First-principles data

r2SCAN+rVV10 gives monolayer GeSe on Co(0001) (remark: the sheet didn't stay whole) a unrelaxed work of separation of 2.66 J/m², a spacing of 2.05 Å, a work function of the contact of 5.03 eV and a change of vacuum level on adding the sheet of -0.484 eV.

r2SCAN+rVV10 gives an orthorhombic W2C(010)/orthorhombic SrSi6N8(010) junction a shortest distance across of 1.91 Å.

r2SCAN gives HfPtZn2 (Cmcm, orthorhombic) a shear modulus of 54 GPa and a Young's modulus of 143 GPa.

r2SCAN+rVV10 gives a TiO2(101) (P4_2/mnm)/zircon-type NbBO4(110) junction a work of separation of 2.29 J/m² and a shortest distance across of 1.85 Å.